According to ωB97M-V//ωB97X-D3(BJ), gaseous WI6 (name: tungsten hexaiodide) (remark: not checked against measurements; the neutral has a lower form) has a first adiabatic ionization energy (cation relaxes to a rearranged structure) of 7.05 eV. At the ωB97M-V//ωB97X-D3(BJ) level, gaseous In(NH2)(NHtBu) (name: amido(tert-butylamido)indium) (remark: not checked against measurements) shows an AIE of 6.23 eV. At the ωB97M-V//ωB97X-D3(BJ) level, gaseous Cr(O)H(NMe2) (name: (dimethylamido)hydridooxochromium) (remark: not checked against measurements; spin-contaminated) shows an AIE of 8.15 eV. According to PBE0-D3(BJ)//ωB97X-D3(BJ), gaseous SeCl(NEt2) (name: chloro(diethylamido)selenium) (remark: not checked against measurements; the ion is at best metastable) has an AIE of 7.80 eV. At the ωB97M-V//ωB97X-D3(BJ) level, gaseous CrO2(OEt)2 (name: diethoxodioxochromium) (remark: not checked against measurements; the double hybrid and the other functionals disagree; the ion is at best metastable) shows an AIE of 9.74 eV. At the PBE0-D3(BJ)//ωB97X-D3(BJ) level, gaseous MnCp(CO)(SMe2) (name: carbonyl(cyclopentadienyl)(dimethyl sulfide)manganese) (remark: not checked against measurements; a ground state's spin is unsure) shows an AIE of 5.59 eV, an adiabatic EA (anion relaxes to weakly associated fragments) of 0.38 eV and a VDE of the anionic complex of weakly interacting fragments of 1.16 eV. At the B2GP-PLYP-D3(BJ)//ωB97X-D3(BJ) level, gaseous Fe(CO)3(py) (name: tricarbonyl(pyridine)iron) (remark: not checked against measurements; spin-contaminated; a ground state's spin is unsure) shows an AIE of 6.01 eV. At the PBE0-D3(BJ)//ωB97X-D3(BJ) level, gaseous WCl5(NHtBu) (name: (tert-butylamido)pentachlorotungsten) (remark: not checked against measurements; the ion is at best metastable) shows an AIE of 8.63 eV. At the CCSD(T)//ωB97X-D3(BJ) level, gaseous SnF4(OH2) (name: aquatetrafluorotin) (remark: not checked against measurements; DFT may falsely share the charge between the ion's pieces) shows an adiabatic ionization energy (AIE) with the cation as a loose complex of fragments of 12.07 eV. According to ωB97M-V//ωB97X-D3(BJ), gaseous CoCl(thf) (name: chloro(tetrahydrofuran)cobalt) (remark: not checked against measurements) has an AIE of 6.96 eV. According to B2GP-PLYP-D3(BJ)//ωB97X-D3(BJ), gaseous TeMe(NiPr2) (name: (diisopropylamido)(methyl)tellurium) (remark: not checked against measurements; the ion is at best metastable) has an AIE of 6.81 eV. At the CCSD(T)//ωB97X-D3(BJ) level, gaseous TeMe(NHtBu) (name: (tert-butylamido)(methyl)tellurium) (remark: not checked against measurements; the ion is at best metastable) shows an AIE of 7.21 eV.